DFT results

When cubic perovskite potassium trifluoronickelate (+3% biaxial strain in the (001) plane) is calculated with PBEsol+U, the net magnetic moment μ is 0.0 μ_B/atom. We ran DFT (PBE) on HfMnO6Sr2 [P4/mmm] (-3% uniaxial strain along [001], other dimensions held) (remark: not the ground state) and found that its net magnetic moment μ is 0.3 μ_B/atom. We ran r2SCAN meta-GGA on Fe4MnO8 [C2/m] and found that its net magnetic moment μ is 0.2 μ_B/atom. When Eu2P3Zn2 [C2/m] is calculated with PBE+U, the net magnetic moment μ is 2.0 μ_B/atom. When OSm [Fm-3m] (at 12 GPa) is calculated with DFT (PBEsol), the net magnetic moment μ is 2.9 μ_B/atom. We ran DFT (PBE) on CdCo2MgO4 [P3m1] (remark: not the ground state) and found that its net magnetic moment μ is 0.8 μ_B/atom. We ran r2SCAN meta-GGA on Ag6F18Mn2Ti [P-3m1] and found that its net magnetic moment μ is 0.2 μ_B/atom. We ran revTPSS on Co2PdPt [Pmmm] and found that its net magnetic moment μ is 1.1 μ_B/atom.